formula, space group, case, theory, remark, result
Cu2ZrP2, #164, "(0001) surface, 6.1 Å thick film", revPBE, -, density of states within about 0.2 eV of the Fermi level 0.176 states/eV per atom
AgIn, C2/m, "(100) surface, 9.6 Å film", r2SCAN, -, density of states within about 0.2 eV of the Fermi level 0.377 states/eV per atom
hcp metallic lead, #194, -, PW91, -, density of states within about 0.2 eV of the Fermi level 0.573 states/eV per atom; mean Fermi velocity 10.38 10⁵ m/s
TaSnS2, #194, "(11-20) surface, 4.9 Å thick film", r²SCAN+rVV10, -, density of states within about 0.2 eV of the Fermi level 0.361 states/eV per atom
TaAl12, -, "(001)-cut slab, approximately 8 Å thick, with Ag on the outermost Al sites", PW91, doubtful, density of states within about 0.2 eV of the Fermi level 0.547 states/eV per atom
GeIn2Te4, #166, "2D sheet, 2 monolayers", LDA (VWN), doubtful: the result may owe much to the strain of another method's geometry, density of states within about 0.2 eV of the Fermi level 0.251 states/eV per atom
Ti4CS, #119, "(100) surface, 8.9 Å thick film", PBEsol, -, density of states within about 0.2 eV of the Fermi level 0.775 states/eV per atom
TaB2 (tantalum diboride), -, "(11-20)-cut slab, approximately 9 Å thick, with Mo on the outermost Ta sites", PW91, -, density of states within about 0.2 eV of the Fermi level 0.461 states/eV per atom